Calculated properties

orthorhombic Pb3O2(SO4) [Cmcm, No. 63] was studied in r²SCAN+rVV10, where its crystal density equals 7.11 g cm⁻³, its decomposition energy (negative if stable) equals 49 meV/atom and its E_coh per atom equals 4.41 eV/atom. In experiments on Pb3O2(SO4) (β, monoclinic, P21/m), the density is 7.63 g/cm³ (calculated from X-ray cell).